DFT-PBEsol gives cubic Fr2LuAgBr6 [Fm-3m] ([110] axis strained uniaxially by +0.75%) a V/N of 33.8 Å3/atom.
AM05 gives NbMo4Si [Amm2] (+2% uniaxial strain along [001]) a density of states within about 0.2 eV of the Fermi energy of 0.828 states/eV per atom.